Calculated properties

| Crystal | Case | Theory | Remark | Result |
|---|---|---|---|---|
| Si dangling bond with mixed back-bonding (two C, one N) near nitrided-SiO2-covered 4H-SiC(11-20) | 0.6 Å into the 4H-SiC from interface 1, total charge 0, reaction: Si-H + NH3 → Si-NH2 + H2 | r2SCAN | one path at one site in one model; the bonds that change differ from those named; only H's modes are counted, with one too many at the saddle; not checked against measurements | zero-point energy contribution to the forward reaction barrier for hydrogen (¹H) -0.004 eV; forward-barrier shift from zero-point motion with deuterium -0.003 eV; ZPE(transition state) − ZPE(final state) for hydrogen 0.175 eV; zero-point energy correction to the reverse barrier for deuterium 0.124 eV |
| regular hafnium–oxygen bond near the interface of monoclinic HfO2(001) on amorphous SiO2 | 0.3 Å into the monoclinic HfO2 from interface 1, total charge 0, reaction: Hf-O + H2S → Hf-SH + H-O | r2SCAN | one path at one site in one model; only H's modes are counted; not checked against measurements | zero-point energy contribution to the forward reaction barrier for hydrogen (¹H) -0.102 eV; forward-barrier shift from zero-point motion with deuterium -0.072 eV; ZPE(transition state) − ZPE(final state) for hydrogen -0.165 eV; zero-point energy correction to the reverse barrier for deuterium -0.117 eV; ZPE correction to the reaction energy (H) 0.063 eV; reaction-energy shift from zero-point motion for ²H 0.045 eV |